Simulation summary

- Ce$_3$CdAlS$_7$ [P6$_3$], (10$\bar{1}$0) surface: RPBE carbon adsorption energy calculated with the RPBE functional 3.96 eV
- HfNi10ZnGa8 [I4/m], (312) surface: RPBE carbon adsorption energy calculated with the RPBE functional 2.07 eV
- TiNiSi-type LaPtSn [Pnma], (101) surface: RPBE carbon adsorption energy calculated with the RPBE functional 3.05 eV, E$_{ads}$ of CH$_3$ (RPBE) 0.83 eV, DFT-RPBE adsorption energy of atomic carbon minus that of CH$_3$ 2.22 eV
- CoZnB [Cmcm], (010) surface, slab: large: RPBE carbon adsorption energy calculated with the RPBE functional 2.79 eV, E$_{ads}$ of CH$_3$ (RPBE) 0.66 eV, DFT-RPBE adsorption energy of atomic carbon minus that of CH$_3$ 2.13 eV
- CaNiGa$_2$ [Cmcm], (010) surface, slab: large: RPBE carbon adsorption energy calculated with the RPBE functional 3.22 eV, E$_{ads}$ of CO (RPBE) -1.00 eV, DFT-RPBE adsorption energy of atomic carbon minus that of CO 4.22 eV
- CoZnGe [P4/nmm], (001) surface: RPBE carbon adsorption energy calculated with the RPBE functional 3.59 eV, E$_{ads}$ of CH$_3$ (RPBE) 0.60 eV, DFT-RPBE adsorption energy of atomic carbon minus that of CH$_3$ 2.98 eV
- Cr$_3$Nb$_9$S$_{16}$ [P$\bar{6}$], (10$\bar{1}$0) surface: RPBE carbon adsorption energy calculated with the RPBE functional 2.30 eV
- o-Ni$_4$B$_3$, (013) surface: RPBE carbon adsorption energy calculated with the RPBE functional 2.27 eV
- ThNiRhGa2 [P4/nmm], (001) surface: RPBE carbon adsorption energy calculated with the RPBE functional 2.71 eV
- Li5RhPd4In6 [F-43m], (110) surface: RPBE (remark: relaxed again to a volume 8% larger than its try's) carbon adsorption energy calculated with the RPBE functional 2.44 eV
- Ca6NiCu5As6 [P-62m]: RPBE carbon adsorption energy calculated with the RPBE functional 3.08 eV
- Ni12In6TaTe12 [P-1], (010) surface: RPBE carbon adsorption energy calculated with the RPBE functional 3.92 eV
- Sc3Ni7B2 [P63/mmc], (10-10) surface: RPBE carbon adsorption energy calculated with the RPBE functional 1.81 eV
- double perovskite La$_2$MgTiO$_6$: RPBE carbon adsorption energy calculated with the RPBE functional 5.05 eV
- CuCo$_4$Pd$_2$Te$_{12}$ [P$\bar{3}$1m], (0001) surface: RPBE carbon adsorption energy calculated with the RPBE functional 4.45 eV, E$_{ads}$ of CH$_3$ (RPBE) 1.37 eV, DFT-RPBE adsorption energy of atomic carbon minus that of CH$_3$ 3.09 eV
- CaIrSn$_2$ [Cmcm], (010) surface, slab: large: RPBE carbon adsorption energy calculated with the RPBE functional 3.75 eV, E$_{ads}$ of CH$_3$ (RPBE) 0.98 eV, DFT-RPBE adsorption energy of atomic carbon minus that of CH$_3$ 2.77 eV
- Mn$_7$SiSb$_2$ [I4mm], (001) surface, slab: large: RPBE carbon adsorption energy calculated with the RPBE functional 3.33 eV, oxygen adsorption energy calculated with the RPBE functional 1.00 eV, difference in energy of adsorption (C minus O) at the GGA-RPBE level 2.33 eV
- Mn4GeSi [P4mm], (001) surface, slab: large: RPBE carbon adsorption energy calculated with the RPBE functional 2.36 eV, oxygen adsorption energy calculated with the RPBE functional -0.43 eV, difference in energy of adsorption (C minus O) at the GGA-RPBE level 2.79 eV
- Sc$_{15}$Hf$_7$Al$_{13}$C$_{28}$ [R3], (0001) surface: RPBE carbon adsorption energy calculated with the RPBE functional 2.87 eV
- MgTiN2 [Pnma], (010) surface: RPBE carbon adsorption energy calculated with the RPBE functional 3.48 eV
- Mn$_4$GeSb [P4mm], (001) surface, slab: large: RPBE carbon adsorption energy calculated with the RPBE functional 2.65 eV, oxygen adsorption energy calculated with the RPBE functional 0.56 eV, difference in energy of adsorption (C minus O) at the GGA-RPBE level 2.09 eV
- Ba8SiO6 [I4/mmm], (001) surface, slab: large: RPBE carbon adsorption energy calculated with the RPBE functional 2.83 eV
- ZrTi$_3$Si$_4$ [Pmmn], (112) surface: RPBE carbon adsorption energy calculated with the RPBE functional 2.14 eV
- WGe$_2$ [I4/mmm], (001) surface, slab: large: RPBE carbon adsorption energy calculated with the RPBE functional 1.82 eV, oxygen adsorption energy calculated with the RPBE functional 0.55 eV, difference in energy of adsorption (C minus O) at the GGA-RPBE level 1.27 eV
- LuRh$_2$B$_2$ [I4/mmm], (001) surface: RPBE carbon adsorption energy calculated with the RPBE functional 2.55 eV
- Mn7Ge2Si [I4/mmm], (001) surface, slab: large: RPBE carbon adsorption energy calculated with the RPBE functional 2.95 eV, oxygen adsorption energy calculated with the RPBE functional 0.74 eV, difference in energy of adsorption (C minus O) at the GGA-RPBE level 2.20 eV
- Heusler Ru$_2$VSi, (110) surface, slab: large: RPBE carbon adsorption energy calculated with the RPBE functional 1.77 eV, oxygen adsorption energy calculated with the RPBE functional -0.96 eV, difference in energy of adsorption (C minus O) at the GGA-RPBE level 2.73 eV
- Mg$_2$Fe$_3$Ni$_9$P$_7$ [P$\bar{6}$], (12$\bar{3}$1) surface: RPBE carbon adsorption energy calculated with the RPBE functional 2.14 eV, oxygen adsorption energy calculated with the RPBE functional -0.27 eV, difference in energy of adsorption (C minus O) at the GGA-RPBE level 2.40 eV
- CoSn$_3$ [Cmmm], (010) surface: RPBE carbon adsorption energy calculated with the RPBE functional 2.94 eV
- Mn$_{17}$Ge$_3$As$_4$ [P4mm], (001) surface, slab: large: RPBE carbon adsorption energy calculated with the RPBE functional 1.55 eV, oxygen adsorption energy calculated with the RPBE functional -0.76 eV, difference in energy of adsorption (C minus O) at the GGA-RPBE level 2.31 eV
- Ni$_{48}$Ag$_{13}$Ge$_{18}$ [P$\bar{3}$], (0001) surface, slab: large: RPBE carbon adsorption energy calculated with the RPBE functional 4.26 eV, E$_{ads}$ of CH$_3$ (RPBE) 1.15 eV, DFT-RPBE adsorption energy of atomic carbon minus that of CH$_3$ 3.11 eV
- SnIr$_2$Te$_2$S [Pc], (010) surface: RPBE carbon adsorption energy calculated with the RPBE functional 3.22 eV